Simulation summary

[TaOCl$_{2}$(OH)$_{3}$]2- in aqueous media, singlet with an octahedral ligand arrangement | B3LYP-D4/C-PCM with 12 explicit outer waters | average Ta–Cl bond length: 2.763 Å | mean distance from tantalum to its oxo oxygen atoms: 1.787 Å | average Ta–OH bond length: 1.970 Å | hydrogen-bond number N$_{HB}$ (donor: solute, acceptor: outer waters): 3 | number of HOH···solute hydrogen bonds from the outer waters: 11